formula	symmetry	case	measured	theory	remark	theoretical least direct gap [eV]
orthorhombic FeLuO3	#62	-	optical gap 2.06 eV (orthorhombic perovskite, powder, UV-visible absorbance)	HSEsol	-	3.58
triclinic InTlP2Se6	#2	-	-	LAK	-	2.07
Na2Te	Fm-3m	-	-	r2SCAN0	-	3.85
orthorhombic Cs2AgVS4 (cesium silver vanadium sulfide)	#70	-	-	r2SCAN0	-	3.57
GaF3	R-3c	on the r2SCAN structure	band gap 9.8 eV	QSGW with the vertex	-	11.74
omeiite (OsAs2)	Pnnm	on the r2SCAN structure	-	evGW0	-	1.27
alpha-ferric oxide	-	-	smallest direct gap 2.58 eV (corundum, photoelectrochemical spectral response)	LAK	-	1.95
trigonal CaZn2P2 (calcium zinc phosphide)	#164	on the r2SCAN structure	-	HISS	-	2.29
Ba3GeS5	Pnma	-	band gap 3.0 eV (orthorhombic, single crystal)	hybrid DFT (HSE06)	-	3.33
orthoferrite SmFeO3	#62	on the r2SCAN+U structure	optical gap 2.06 eV	PBE0	4f levels left out	4.39
ErVO4	I41/amd	-	-	r2SCANh	4f levels left out	4.25
xenotime yttrium phosphate	#141	on the r2SCAN structure	band gap 8.1 eV	HSE06 with spin-orbit coupling	-	8.03